* monoclinic Zn$_3$O(SO$_4$)$_2$ in No. 11: r2SCAN total magnetic moment per atom 0.00 μ_B/atom
* Tm2Au2Sn in P42/mnm: r2SCAN (remark: 4f moments left out) total magnetic moment per atom 0.00 μ_B/atom
* Sc2Nb in C2/m: r2SCAN total magnetic moment per atom 0.00 μ_B/atom
* cubic Tb$_2$Ti$_2$O$_7$ in No. 227: r2SCAN (remark: 4f moments left out) total magnetic moment per atom 0.00 μ_B/atom
* RbKCO3 in C2/c: r2SCAN total magnetic moment per atom 0.00 μ_B/atom
* PbTi2O6 in Pbcn: HSEsol total magnetic moment per atom 0.00 μ_B/atom
* Rb3YF6 in I4/mmm: r²SCAN0 total magnetic moment per atom 0.00 μ_B/atom
* monoclinic CsTe$_4$ in No. 14: HSE06 total magnetic moment per atom 0.00 μ_B/atom
* pyrite-type SiN$_2$: r2SCAN total magnetic moment per atom 0.00 μ_B/atom
* orthorhombic La$_3$Ag$_{11}$ in No. 71: r²SCAN+rVV10 total magnetic moment per atom 0.00 μ_B/atom
* orthorhombic Co$_3$Ni$_{13}$ in No. 38: r2SCAN total magnetic moment per atom 0.94 μ_B/atom
* Ti6VO12 in P1: r²SCAN+U total magnetic moment per atom 0.26 μ_B/atom
* monoclinic Cs$_4$P$_2$Se$_9$ in No. 15: r2SCAN total magnetic moment per atom 0.00 μ_B/atom
* PrMg4Ga2 in Cmmm: r2SCAN (remark: 4f moments left out) total magnetic moment per atom 0.00 μ_B/atom
* AgNbS2 in P63/mmc: r²SCAN+rVV10 total magnetic moment per atom 0.00 μ_B/atom
* Ca3TeO6 in P21/c: r2SCAN total magnetic moment per atom 0.00 μ_B/atom
* Cd3BeTe4 in I-42m: r²SCAN+rVV10 total magnetic moment per atom 0.00 μ_B/atom
* MgNi2Sn in Fm-3m: r²SCAN+rVV10 total magnetic moment per atom 0.00 μ_B/atom
* orthorhombic ordered Mg$_{0.75}$Hg$_{0.25}$O in No. 31: r2SCAN total magnetic moment per atom 0.00 μ_B/atom
* orthorhombic Pb(BF$_4$)Cl in No. 31: r²SCAN+rVV10 total magnetic moment per atom 0.00 μ_B/atom
* Nb8RhSi2Sb4 in I-42m: r2SCAN total magnetic moment per atom 0.00 μ_B/atom
* triclinic ZnSnGeAsP in No. 1: HSE06 total magnetic moment per atom 0.00 μ_B/atom
* hexagonal Ba$_3$Ag$_2$Au$_3$ in No. 189: r²SCAN+rVV10 total magnetic moment per atom 0.00 μ_B/atom
* Cu2SnTe2S in Imm2: PBEsol total magnetic moment per atom 0.00 μ_B/atom